Computed values

At the r2SCAN level, Pd12AuSb3 (space group P4/mmm) shows a volume of 16 Å³ per atom.